Simulation summary

CaBi in P63/mmc, -1.6% biaxial strain in the (0001) plane; r²SCAN; DOS within ~0.2 eV of EF: 0.335 states/eV per atom; Fermi velocity averaged over the Fermi surface: 8.022 10⁵ m/s; ⟨σ∥⟩ (tension positive): -1.431 GPa
La2PtO2 in I4/mmm; LDA (VWN); calculated energy band gap: 1.19 eV
Ti2InSi in P4/mmm; PET-OMat-S (machine-learned potential); lowest Γ-point phonon frequency excluding acoustic modes (imaginary reported as negative): 103.4 cm^-1
MgHg4O5 in I-4; GGA-PBEsol; E_f: -0.69 eV per atom
Ag2LaYSe4 in P2/m, in the unit cell of Na2LaYSe4; HSE; calculated lowest direct bandgap: 2.788 eV
PtAg2Cu3 in P2/m, in the unit cell of NiAg2Cu3; BLYP; DOS within ~0.2 eV of EF: 0.318 states/eV per atom
CaLaRhCo in Amm2; GGA-PBEsol; E_f: -0.18 eV per atom
Ba2La4SO7 in R3m, +1.5% isotropic strain within the (0001) plane; PET-OMAD-S+D3(BJ) (machine-learned potential); strain energy: 2.238 meV atom⁻¹; ⟨σ∥⟩ (tension positive): 1.135 GPa
AuAlS2 in P4_2/m; MACE-MPA-0 (machine-learned potential); incompressibility: 8 GPa
TiSnS2Se2 in Imm2; r²SCAN; volume: 23.8 A^3/atom
BaAsF in Cmcm, +2% (001) biaxial strain, out-of-plane dimension fixed; r²SCAN (remark: doubtful); DOS within ~0.2 eV of EF: 0.169 states/eV per atom
HgZn2CdTe4 in Pm; GGA-PBEsol; calculated energy band gap: 0.42 eV
MgSc2O4 in Cmce; SevenNet-0 (machine-learned potential); volume: 11.9 A^3/atom
MgCdZn3S5 in R3m, -1% isotropic strain within the (0001) plane; PET-OMat-S (machine-learned potential); strain energy: 1.632 meV atom⁻¹; ⟨σ∥⟩ (tension positive): -1.216 GPa
HfAuGa in P-6m2; r2SCAN+SOC (remark: doubtful: it relaxed to a cell whose proportions differ from the given one's by over 8%); volume: 18.0 A^3/atom
In2Se in R-3m, in the unit cell of In2S; BLYP; DOS within ~0.2 eV of EF: 0.145 states/eV per atom